Crystal	Space group	Case	expt.	Functional	Remark	Magnetization M [μ_B/atom]
CoNiCu2	P4mm	-	-	RPBE	-	0.52
YMn3Nb3Ge6	P6mm	-0.8% equibiaxial strain in (0001)	-	DFT-PBEsol	-	0.45
Fe4Co3Ni	Pmm2	+2% equibiaxial strain in (010)	-	DFT-PBE	-	1.96
AgEuHfWO6	F-43m	-	-	DFT-PBEsol	-	0.68
rock-salt MnO	Fm-3m	-	-	DFT-PBEsol	not the ground state	2.25
GdHgPb	P6_3/mmc	-	-	DFT-PBEsol	-	2.38
Mn2STe	Cm	-	-	optB88-vdW	-	0.00
Ti3Co3SiGe2	P-62c	-	-	r2SCAN+rVV10	-	0.18
CrSbI	P-6m2	-	-	optB88-vdW	-	1.05
Mn3Bi4O6F6	I-43m	-	-	DFT-r2SCAN	-	0.26
ScAg2FeF7	Imma	-	-	PBE+U	-	0.00
Ba2CoMoO6	Fm-3m	-	-	vdW-DF-cx	not the ground state	0.30
RuCo3Ni2	Pmmm	-	-	MS2	-	1.06
MoSnS4	Cmmm	same cell size and shape as VSnS4	-	DFT-PBE	-	0.15
hexagonal close-packed nickel	-	-1.5% equibiaxial strain in (0001)	unstrained Ni (fcc, Fm-3m): saturation moment per atom = 0.6 μB	DFT-PBEsol	-	0.63
Ca2Cu3O4Cl2	I4/mmm	-	-	DFT-HSE06	-	0.27
CoAg	P-6m2	ε_[1-100] = -3.6%, uniaxial	-	DFT-PBEsol	-	0.86
VCl3	-	sheet	-	HSE03	not the ground state	0.00
europium selenide	Fm-3m	-	saturation moment per atom = 3.5 μB	DFT-PBEsol	-	3.47
manganese tungstate	P2/c	-	-	DFT-PBEsol	-	0.83
Heusler TiCo2Mn	-	applied [110]–[001] shear of +2.4%	-	DFT-PBE	-	1.24
NbCrSe2	P-6m2	+2% equibiaxial strain in (10-10)	-	DFT-PBEsol	not the ground state; doubtful	1.06
SRO	I4/mcm	-	SrRuO3 (perovskite): saturation moment per atom = 0.32 μB (approximate, ground state)	LAK	-	0.40
Mn2Fe3Co3	Pmm2	-	-	DFT-r2SCAN	-	2.35
CdMnTi2O6	R3	applied [11-20]–[0001] shear of +1.2%	-	DFT-PBE	-	0.50
manganese telluride	Fm-3m	-	-	DFT (LDA)	not the ground state	1.91
V3Zn3B	Fd-3m	-	-	DFT-PBE	-	0.00
CaMnF4	I4/mcm	-	-	PBE+U	-	0.00
Mn2Fe2N	Cmmm	ε_[001] = -2.25%, uniaxial	-	optB88-vdW	-	1.08
Co2ZrWO8	Amm2	-	-	DFT-PBE	not the ground state	0.67
SrCoOS	Pmmm	-	-	revPBE	doubtful	0.56
IrRhCo2	Cm	ε_[010] = -1%, uniaxial	-	TPSS	-	0.69